Computed values

1. AgCu2AsS4 (Pmn21): r2SCAN meta-GGA calculated Eg 0.51 eV